formula; symmetry; system; functional; volume [Å³/atom]
zirconium molybdenum germanide (ZrMo5Ge2); P-4m2, No. 115; -; r2SCAN meta-GGA; 15.7
CsSrCO3F; P-6m2, No. 187; -; DFT (PBEsol); 17.3
Ru3Ti2Al intermetallic; P-3m1, No. 164; -; DFT (PBEsol); 13.8
Hf4Al2CN; P-3m1; -; optB86b-vdW; 16.0
Sc3As2S; Immm; at 10 GPa; r2SCAN meta-GGA; 17.9
B2Al2P3Sb; R3m, No. 160; -; DFT-LDA; 16.5
Ca2MoO5; C2; at 6 GPa; PET-OMAD-S (machine-learned potential); 13.8
HfAu intermetallic; Pmma, No. 51; -; PET-OMat-S (machine-learned potential); 19.5